Calculated properties

Zr₅Ge₃B (space group P6₃/mcm) / DFT (r2SCAN) / energy of formation -0.90 eV per atom
(010)-oriented Bi₃Pd₂Sr₃ surface (space group Cmcm) / DFT (r2SCAN) / work function 2.83 eV
RuSi₂₆C₂₇ (space group F4̄3m) / hybrid DFT (HSE06) / computed band gap 1.20 eV
(314̄2)-oriented ternary skutterudite Rh₂Ge₃S₃ surface (space group R3̄) / DFT (r2SCAN) / surface energy 1.16 J/m²